Mo(CO)4 adsorbed on Si-terminated hexagonal MoSi2(10-11) by rev-vdW-DF2 -> minimum bond length from adsorbed-species molybdenum to surface silicon 2.57 Å, shortest Mo-Mo bond length at the adsorbate/surface interface 3.07 Å, minimum bond length from adsorbed-species carbon to surface molybdenum 2.09 Å, minimum bond length from adsorbed-species carbon to surface silicon 2.13 Å, minimum bond length from adsorbed-species oxygen to surface silicon 1.88 Å, minimum bond length from adsorbed-species oxygen to surface molybdenum 2.31 Å
a-HfO₂ with an OH site density of 6.7 sites/nm², reaction O-H* + HfCp(NMe2)3 → O-Hf(C5H5)(NMe2)2* + HNMe2 (HfCp(NMe2)3 = (cyclopentadienyl)tris(dimethylamido)hafnium) at a full inhibitor layer of CF3COOH (bound by CF3COOH + OH* → C2O2F3* + H2O; 4.2 per nm²), 1.19 nm² supercell, gas pressure 10 Pa by transition-state theory on optB88-vdW//r²SCAN+rVV10 (remark: not checked against measurements; a surface atom is drawn up, over an unknown barrier; an unconfirmed saddle; one patch of a glass that a learned potential made; with estimated vibrations) -> decadic logarithm of the reverse reaction rate constant, k in s⁻¹, at 250 °C 4.9
wurtzite AlN (space group No. 186), phosphorus atom occupying an aluminum lattice site (P_Al), charge -1, spin 1/2, about Cs symmetry, nucleus: Al with 4 N at 1.82 to 1.91 Å, 3.5 Å from the atom with the most spin, mean of 2 alike by DFT-HSE06 (remark: this charge is never the stable one; the isotropic part lacks core polarization) -> smallest-magnitude principal component of A(²⁷Al) -6.30 MHz, aluminum-27 A-tensor principal value ranked second by magnitude -6.97 MHz, largest-magnitude principal value of the ²⁷Al hyperfine tensor -7.90 MHz
4H-SiC (space group P63mc), Mg on Si's site next to interstitial H, 4H polytype, charge +1, spin 1, on the quasi-cubic site of Si, about Cs symmetry by r²SCAN on HSE06 geometries (remark: such values missed their lab check; not corrected for spin contamination; values under 150 MHz may be the supercell's) -> spin-spin dipolar zero-field splitting parameter D 1376 MHz, magnitude of the transverse zero-field splitting from dipolar spin-spin coupling alone 131 MHz
cyclo[C(CH2CH3)(SiH3)CHCHCHCH] adsorbed on Ni/Si-terminated NiSi(010) (axes b < a < c) by rev-vdW-DF2 -> r_max(Si–H), adsorbate-internal bonds 1.73 Å
atomic Si adsorbed on Si-terminated CoSi2(111) by r²SCAN+rVV10//rev-vdW-DF2 (remark: the same calculation in rev-vdW-DF2 missed its lab check) -> formation energy w.r.t. SiH₄(g) + H₂(g) -0.31 eV
non-crystalline Si₂N₂O, reaction Si-O + HF → Si-F + H-O of one molecule with one Si-O bond, one bond selected for low E_TS, r = 1.63 Å, θ(Si–O–Si) = 120°, nearest neighbors of attacked Si: 3 O and 1 N, of leaving O: 2 Si by r²SCAN+rVV10 (remark: this method missed its lab check on reaction energies; a learned potential made the glass; the attacked bond doesn't fully break) -> reaction free energy ΔG (T = 25 °C, p = 1 bar for each gas) -0.56 eV, reaction free energy ΔG (T = 400 °C, p = 1 bar for each gas) 0.03 eV, reaction free energy ΔG (T = 900 °C, p = 1 bar for each gas) 0.79 eV
the gas-phase dissociative ionization e⁻ + Ge(OAc)2 → Ge(OAc)⁺ + OAc + 2 e⁻ by B2GP-PLYP-D3(BJ)//ωB97X-D3(BJ) (remark: not checked against measurements) -> thermochemical threshold at 0 K 10.90 eV
gas-phase silylation RuCp2 + SiH4 → Ru(SiH3)Cp + CpH by ωB97M-V//ωB97X-D3(BJ) (remark: not checked against measurements) -> enthalpy of the singlet transition state for step 2 of 2 relative to the separated reactants at 298 K 157.4 kJ mol⁻¹
N_O in amorphous In-Zn oxide (In:Zn = 1:3), O site, originally CN = 4 with r(Zn–O) = 1.99, 2.02 Å and r(In–O) = 2.13, 2.30 Å by HSE06 (relaxed in HSE06) (remark: a learned potential made the glass; not checked against measurements, and a related check on crystals missed; one site in one model) -> (+/0) defect level below the bottom of the conduction band 1.15 eV, (0/-) defect level below the bottom of the conduction band 1.19 eV, (+/-) defect level above the top of the valence band 1.01 eV, (+/0) defect level above the top of the valence band 1.03 eV, (0/-) defect level above the top of the valence band 1.00 eV
Al_i diffusion along the CsCl-type RhAl Σ5 (310)[001] symmetric tilt boundary by DFT-r2SCAN (remark: not checked against measurements; may depend on the cell's width) -> [13̄0] migration barrier 3.29 eV, lowest activation energy for migration along the boundary minus that in the bulk 1.09 eV, migration barrier in the easiest direction minus the bulk's, plus the segregation energy -6.47 eV
Ge dangling bond backed by two O and one Ge near the GeO₂/Ge(001) interface (model 2), 1.1 Å into the amorphous GeO2 from interface 1, total charge 0, reaction: Ge• + H2 → Ge-H + H by RPBE (remark: one path at one site in one model; the products have a lower arrangement; not checked against measurements) -> E_TS − E_FS 0.04 eV, ΔE = E_final − E_initial 1.51 eV
hydroxylated α-Al2O3(0001), with 15.3 bridging OH per nm², reaction O-H* + (O)2AlCl* → (O)3Al* + HCl (later ligand exchange; following O-H* + AlCl3 → O-AlCl2* + HCl and then O-H* + O-AlCl2* → (O)2AlCl* + HCl; the grafted Al is bonded to two O and one OH of the surface), 1.37 nm² cell by r²SCAN+rVV10 (remark: not checked against measurements) -> reaction energy to the separated products 2.16 eV
the gas-phase dissociation SiCl3(OAc)⁺ → SiCl3 + OAc⁺ (rearranged) by ωB97M-V//ωB97X-D3(BJ) (remark: not checked against measurements) -> ΔE_diss(0 K) 2.50 eV
PtF₅ + HF abstraction channel of the gas-phase H + PtF₆ reaction by PW6B95-D3(BJ)//ωB97X-D3(BJ) (remark: the same calculation in ωB97M-V missed its lab check on transition metals' reaction enthalpies; strong spin-orbit coupling is left out) -> ΔH_r(T = 298 K) -367.8 kJ mol⁻¹
first intermediate in the aqueous oxidation of the Si-H bond of Si(GeH3)(SiH3)(OH)-H (a cluster model of SiGe) by peracetic acid, 3 further explicit waters, etchant at 1 mol/L, multistep oxidation; at this point: adduct by ωB97M-V/SMD//B3LYP-D4 -> Wiberg bond order (WBO) of the silicon–hydrogen bond to the leaving group 0.88, partial charge on the central Si from IAO population analysis 0.75 e, partial charge on the leaving hydrogen from intrinsic atomic orbital analysis -0.17 e
pristine ruthenium (101̄0) substrate, surface Ru atom (bonded to 10 Ru; 0.7 Å below the surface's top heavy atom; one of 8 alike) by r²SCAN+rVV10 -> d_min(Ru–Ru) 2.60 Å, largest bond length d(Ru–Ru) 2.70 Å
Gd-substituted Pbca ZrO₂ (antipolar orthorhombic), Gd/(all cations) = 6.25%, compensating O vacancy site fraction = 1.56%, lattice-matched to the polar phase's (111) plane under +2% biaxial strain, own minimum-energy orientation, cation disorder from a single Zr₃₀Gd₂O₆₃ SQS by HSE06 on r²SCAN+rVV10 geometries (remark: not checked against measurements; 4f levels left out) -> theoretical bandgap (counting any defect levels) 5.11 eV
4-layer WS₂ slab with an AbA-CaC-AcA-CbC stacking sequence, atomic planes listed from the bottom, A/B/C for anions and a/b/c for cations by r²SCAN+rVV10 (remark: not checked against measurements) -> mean on-site electrostatic potential of layer 2 with respect to that of layer 1 (layers labeled from the bottom) 60.3 mV, transferred electron density Δn from layer 1 (lower) to layer 2 (upper) -1.70 ×10¹² cm⁻², mean on-site electrostatic potential of layer 3 with respect to that of layer 2 (layers labeled from the bottom) 0.0 mV, transferred electron density Δn from layer 2 (lower) to layer 3 (upper) 0.00 ×10¹² cm⁻², mean on-site electrostatic potential of layer 4 with respect to that of layer 3 (layers labeled from the bottom) -60.3 mV, transferred electron density Δn from layer 3 (lower) to layer 4 (upper) 1.70 ×10¹² cm⁻²
Lu,Nb co-doped antipolar orthorhombic Pbca ZrO₂ with 3.12% Lu and 3.12% Nb on the cation sites, fully relaxed Zr₃₀LuNbO₆₄ supercell, one special quasi-random structure by DFT-r2SCAN (remark: not checked against measurements) -> ΔE relative to the polar Pca2_1 phase -9.9 meV per formula unit
an O vacancy with added F near the interface of amorphous HfO2 on amorphous InGaZn4O7, 0.9 Å into the amorphous InGaZn4O7 from interface 2 by DFT-HSE06 (remark: one site in one model; a nearby site is lower; a lower state of another sort isn't counted; a lower structure may be missing; not checked against measurements) -> fluorine binding energy with respect to interstitial F 6.1 Å into amorphous InGaZn₄O₇ (positive = bound), Fermi level at the valence-band maximum of amorphous InGaZn₄O₇ 3.28 eV, binding energy (positive if bound) relative to interstitial F 6.1 Å into the amorphous InGaZn₄O₇, Fermi level at mid-gap of amorphous InGaZn₄O₇ 3.28 eV
Si(100)-(2×1), with one H on each dimer atom, surface Si atom (bonded to H and 2 Si, and to Cl of the adsorbate; 0.1 Å above the adsorbate-free surface's top heavy atom) beside reacted PCl3 (split into Cl2P (on Si) and Cl (on Si)), coverage 0.85 per nm² by HSE06 ΔSCF on r²SCAN+rVV10 geometries (remark: its lab check passed, but had no case like this; other products may be lower) -> Si 2p3/2 core ionization energy (relative to the vacuum level of the surface with no adsorbate, calibrated using one experimental peak) 105.10 eV, Si 2p3/2 binding energy shift relative to the substrate peak 1.19 eV
Si₀.₅Ge₀.₅(100)-(2×1), with one H on each dimer atom, etch step (*Ge)(*GeH)(*Si)SiH + HF(g) → (*Ge)(*Si)SiHF + *GeH2 (HF breaking the Si-Ge dimer bond), initial bond lengths at one Si site: Si–H 1.49 Å, Si–Si 2.36 Å, Si–Ge 2.40 and 2.45 Å, cell area 1.22 nm² by ωB97M-V//r²SCAN+rVV10 (remark: not checked against measurements; one random arrangement of the alloy) -> initial-state adsorption energy E_ads (negative values indicate binding) -0.21 eV, energy of reaction, separated reactants to product -1.22 eV
splitting of PH(O)(OCH₂CH₃)-OCH₂CH₃ at its P-O bond by OH⁻ dissolved in water, with 3 extra explicit water molecules and 1 M etchant, via an associative route by ωB97M-V/SMD//B3LYP-D4 (remark: this method missed its lab check) -> gas-phase electronic contribution to ΔG‡ at 25 °C -55.1 kJ mol⁻¹, solvation contribution to the Gibbs free energy of activation (implicit solvent, 25 °C) 53.6 kJ mol⁻¹, zero-point component ΔE_ZPE of the Gibbs activation energy at 25 °C 11.7 kJ mol⁻¹, thermal enthalpy component of the free energy barrier at 25 °C -1.6 kJ mol⁻¹, entropic component of the activation free energy (−TΔS, 25 °C) 57.9 kJ mol⁻¹